Calculated properties

We ran HSE06 on r2SCAN geometries on a Zn atom (bonded to 4 O at 1.94 to 2.03 Å) in indium zinc oxide (amorphous, 1 In per 2 Zn) (quenched, defect-free, sample ID 6) (remark: such values missed their lab check; a learned potential made the glass) and found that its quadrupole coupling C_Q of ⁶⁷Zn is 16.2 MHz.

We ran HSE06 on r2SCAN geometries on a Zn atom (bonded to 4 O; 3.33 Å from the defect) at an O vacancy holding two H (charge +2; as one H on metal and a hydroxyl; the missing O was bonded to 2 Ga and 1 Zn; nearest metals Ga at 1.7 Å, Zn at 2.0 Å, Ga at 2.9 Å, Zn at 3.0 Å and Ga at 3.3 Å) in amorphous Ga-Zn oxide (Ga:Zn = 1:5) (remark: such values missed their lab check; a learned potential made the glass; the sign means little, as η is near 1) and found that its quadrupole coupling C_Q of ⁶⁷Zn is -20.1 MHz.